[r2SCAN+rVV10] BiSb2Te3 in P-3m1: average volume per atom = 33.3 Å³/atom